DFT results

W on Ga's site with added H near the interface of amorphous SiO2 on β-Ga2O3(-201), 2.6 Å into the β-Ga2O3 from interface 1
functional: HSE
remark: one site in one model; not checked against measurements
binding energy (positive if bound) relative to interstitial H 5.2 Å into the β-Ga2O3 (Fermi level at the VBM of β-Ga2O3): -1.00 eV
binding energy (positive if bound) relative to interstitial H 5.2 Å into the β-Ga2O3 (Fermi level at mid-gap of β-Ga2O3): -0.71 eV